First-principles data

Within DFT-LDA, Al_Ga in A15 Nb₃Ga (space group Pm3̄n, #223) (dopant: Al, 25%) is found to have a density of electronic states g(E) within roughly 0.4 eV on either side of the Fermi level of 1.287 states/eV per atom.
The (100) surface plane of ZnO (space group P4₂/mnm, #136) (8.4 Å slab) was studied in HSE06@PBE, where its theoretical bandgap equals 2.8 eV. In experiments on bulk ZnO (wurtzite, P63mc), the band gap is 3.4 eV (300 K).
Within r²SCAN, the (010) surface plane of NiCu₅ (space group C2/m, #12) (15.1 Å slab) is found to have a density of electronic states g(E) within roughly 0.2 eV on either side of the Fermi level of 0.427 states/eV per atom.
Within PBE+D3, the (100) surface plane of AgCuAs₂S₂ (space group Pmn2₁, #31) (5.8 Å slab) is found to have an ionization potential (IP) of 5.1 eV.
Within GGA-PBEsol, neutral Yᵢ in LaY₃N₄ (space group Cmmm, #65) (supercell of 32 atoms) is found to have a maximum atomic displacement in the host lattice of 0.479 angstrom.
Within WC, the (112̄0) surface plane of SnSiGe₂ (space group R3m, #160) (H-capped slab of thickness 4.1 Å) is found to have an ionization potential (IP) of 5.0 eV.
The (010) surface of ZrTiSi2 (space group Pmn21) (20.1 Å film) was studied in DFT-LDA (remark: doubtful: it includes the strain energy of another functional's geometry), where its specific surface energy equals 2.8 J/m^2.
Within GGA-PBE, Pd substituting for Ag in Ag (space group Fm-3m) (1 in 27) (remark: doubtful: it includes the strain energy of another functional's geometry) is found to have a substitution energy of -0.1 eV.
The (11-20) surface of CdHgSeTe (space group P3m1) (8.9 Å film) was studied in GGA-PBE, where its electron affinity (EA) equals 4.3 eV.
Within DFT-LDA, Al4AsSb3 (space group Cm) is found to have an orientationally averaged effective hole mass (harmonic average) of 0.185 m_e.
A 2D form of BN was studied in PBE+D3, where its ionization potential (IP) equals 5.9 eV.
Within GGA-PBEsol, neutral V_I in Mg₂AsI (space group P3m1, #156) ((0001) biaxial strain ε = -0.75% (indexed on the ordered crystal's axes), 36 atoms per cell) is found to have a mean outward displacement of first-shell atoms from the defect site of -0.630 angstrom and a maximum atomic displacement in the host lattice of 0.665 angstrom.